| Crystal | Symmetry | System | Theory | Remark | Result |
|---|---|---|---|---|---|
| m-zirconium(IV) oxide | - | complex formed by a C-on-O substitution and a Ti-on-Zr substitution, charge -1, spin 1/2, on the O site with 4 Zr at a mean 2.21 Å, about C1 symmetry, nucleus: O with 3 Zr at 2.05 to 2.17 Å, 2.98 Å from the atom with the most spin | r2SCAN on HSE06 geometries | this charge is never the stable one | ¹⁷O nuclear quadrupole coupling e²Qq/h -0.56 MHz; ∫(ρ↑ − ρ↓) dV over the atom's Voronoi cell 0.024 electrons |
| F diffusion along the (20-21)[1-210] symmetric tilt grain boundary in hcp Ru | - | - | DFT-PBEsol | the same calculation in r2SCAN missed its lab check | diffusion activation energy along [1-210], including any defect formation 1.94 eV; diffusion activation energy along [10-1-4], including any defect formation 3.69 eV; change in diffusion activation energy from bulk to boundary (direction of lowest activation energy) 0.01 eV; lowest grain-boundary diffusion activation energy relative to bulk, including the segregation energy -1.65 eV |
| ZnTe | F-43m | Cl on Te's site next to P on Te's site, charge 0, Cs symmetry, local vibrational mode: the 7th highest of 9, mostly of atoms other than the defect's P and Cl, in a phonon gap | DFT (r2SCAN) | - | kinetic energy distribution (KED) fraction for one zinc atom 2.56 Å from the defect's chlorine 0.03; kinetic energy distribution (KED) fraction for one zinc atom 2.61 Å from the defect's chlorine 0.02 |
| gas-phase dissociation Pd(OH)(hfac) → Pd(hfac) + OH | - | hfac: hexafluoroacetylacetonato | B2GP-PLYP-D3(BJ)//ωB97X-D3(BJ) | not checked against measurements | ΔE$_{diss}$(0 K) 2.30 eV |
| interstitial H near the pseudomorphic Al$_{0.5}$Ga$_{0.5}$N/GaN(0001) interface | - | depth 6.3 Å in Al$_{0.5}$Ga$_{0.5}$N from interface 1, GaN Ga-face (0001) contacting Al$_{0.5}$Ga$_{0.5}$N, coordination 1 Ga + 1 N (q = +1) and 1 Al + 2 Ga (q = -1) | hybrid DFT (HSE06) | one site in one model; its depth differs with its charge; this method missed its lab check; includes rebonding | ΔQ between the relaxed geometries of charge states +1 and -1 7.6 amu^½ Å |
| a-GaZnO (Ga:Zn = 1:5) | - | O atom (neighbours Zn at 1.87 Å (which has 3 O), Zn at 1.93 Å (4 O), Zn at 1.98 Å (4 O), Zn at 2.29 Å (4 O); 2.61 Å from the defect) at interstitial H (charge -1; as H on metal; nearest metals Zn at 1.7 Å, Zn at 1.7 Å, Ga at 2.9 Å, Zn at 3.2 Å and Zn at 3.2 Å) | HSE06 on r2SCAN geometries | such values missed their lab check; a learned potential made the glass; usually not the lowest form at this charge; the sign means little, as η is near 1 | nuclear quadrupole coupling constant C_Q of ¹⁷O 3.76 MHz; η (EFG) 0.91 |
| amorphous CaMgSi2O6 | - | one triplet O2 molecule, at one cell's lowest site, centred 2.03 Å from the nearest atom of the undisturbed glass, closest contact O to O 2.62 Å | r2SCAN+rVV10 | not checked against measurements; a learned potential made the glass; bonds of the glass change; the search can miss sites where the gas takes an electron or reacts | incorporation energy E$_{inc}$ (free-gas reference, negative means bound) 0.29 eV; ZPE correction to the solution energy 0.05 eV |
| zinc blende GaN with Be on 8.33% of the cation sites and Zr on 8.33% of the cation sites | - | stress-free, one quasi-random Ga40Be4Zr4N48 cell | r2SCAN+rVV10 | not checked against measurements | total energy difference with respect to the wurtzite phase 8.3 meV per formula unit |
| one Se atom on free-standing monolayer h-BN with a four-atom hole (one N and its three neighbours) whose 6 rim atoms are replaced by O | - | - | RPBE-D3(0) on r2SCAN+rVV10 geometries | r2SCAN+rVV10 missed the one such barrier measured; the atom probably desorbs more easily than it passes; partly strain, at r2SCAN+rVV10's lattice constant | activation energy for crossing the sheet from the site where it lands 1.71 eV |
| hydroxylated (101) face of α-cristobalite SiO$_{2}$ with 4.9 OH nm⁻² present as single silanols | - | loss peak (mostly the O-H stretch of OH bonded to Hf; the lower in wavenumber of 2 such) in the infrared difference spectrum (after less before, reacting groups only, field normal to the surface, 20 cm-1 line width) of the step Hf-O-H* + GaMe3 → Hf-O-GaMe2* + CH4 (earlier: HfCl4 binds at O-H and loses Cl as HCl, then H2O replaces the grafted group's Cl with OH, releasing HCl (three times)), slab model with a cell area of 1.6 nm² | r2SCAN+rVV10 | not checked against measurements; the product may have lower forms | IR intensity loss per cell (equivalent single line of the same peak height) 19 km/mol |
| aluminium nitride | - | complex formed by a Ca-on-Al substitution and an O-on-N substitution, charge 0, atom: Ca with 4 N at 2.18 to 2.92 Å and 1 O at 2.21 Å, part of the defect | r2SCAN ΔSCF | such values missed their lab check, which had only other elements | Ca 2p core-level binding energy shift relative to substitutional Ca on the Al site in charge state -1 1.11 eV; Ca 2p BE shift due to initial-state effects, relative to the Ca-on-Al defect at q = -1 1.08 eV; final-state component of the Ca 2p CLS (vs. Ca_Al with q = -1) 0.03 eV |
| H$_{2}$PO$_{4}$⁻-induced cleavage of the Sn-O bond in the Sn(CH$_{3}$)(OH)$_{2}$-OSn(OH)$_{2}$CH$_{3}$ cluster model of a tin-oxo resist, in aqueous solution | - | with 3 extra explicit water molecules and 1 M etchant, route where the new group first attaches to the metal | LC-ωPBE-D3(BJ)/SMD//B3LYP-D4 | this method missed its lab check; rough, as its top isn't a saddle; the metal has fewer neighbors than in many solids, so may react far more easily than its film; the metal may hold too few waters; ωB97M-V's barriers on metals are below measured ones; forms with a further bridge, which can be much lower, were left out | Gibbs energy of activation at 25 °C taken as the largest increase from the reactants or any preceding minimum 23.5 kJ/mol; common logarithm of the transition-state theory (TST) rate per bond per second in 1 molar etchant at 25 °C 8.7 |
| reaction Ir(EtCp)(cod)* → Ir(cyclo[C(CHCH3)CHCHCHCH])(cod)* + H* on Ir(111) precovered with 3.7 CO per nm² | - | 1.61 nm² cell, cod: 1,5-cyclooctadiene | harmonic transition-state theory on optB88-vdW//rev-vdW-DF2 | the same calculation in rev-vdW-DF2 missed its lab check on clean surfaces' barriers; may be too fast, as any rise to the separated fragments isn't counted | log10(k$_{f}$/s⁻¹) at 200 °C 5.4; log10(k$_{f}$/s⁻¹) at 300 °C 6.8; log10(k$_{f}$/s⁻¹) at 400 °C 7.7 |
| Ni(iPr-amd)2 adsorbed on Al/Ni-terminated NiAl(110) precovered with 4.9 C2H5 per nm² | - | 1.64 nm² cell, iPr-amd: N,N'-diisopropylacetamidinate | rev-vdW-DF2 | - | net Bader charge of the adsorbate 0.12 e; work function change upon adsorption, ΔΦ -0.35 eV; harmonic ν$_{max}$ of the adsorbate 3077 cm^-1 |
| beta-trisilicon tetranitride | - | complex formed by a Ge-on-Si substitution and a Hf-on-Si substitution, charge -1, spin 1/2, about C1 symmetry, nucleus: Hf with 5 N at 2.00 to 2.66 Å, part of the defect and with the most spin | PBEsol on HSE06 geometries | hardly checked against measurements for such a metal; this charge is never the stable one; the orbital term is left out, and may be large; the isotropic part lacks core polarization | ¹⁷⁷Hf isotropic hyperfine parameter a$_{iso}$ 37.2 MHz; ¹⁷⁷Hf dipolar HFC A$_{dip}$ (A∥ = A$_{iso}$ + 2A_dip) 15.6 MHz |
| aluminum monophosphide | F-43m, no. 216 | fully relaxed (111)[-1-12] shear deformation | DFT (r2SCAN) | - | volume strain ε$_{V}$ under 1.4% applied shear strain 0.0 %; volume strain ε$_{V}$ under 3.5% applied shear strain 0.0 %; volume strain ε$_{V}$ under 7% applied shear strain -0.1 %; volume strain ε$_{V}$ under 10.5% applied shear strain -0.3 %; volume strain ε$_{V}$ under 14% applied shear strain -0.5 %; volume strain ε$_{V}$ under 17.5% applied shear strain -0.7 % |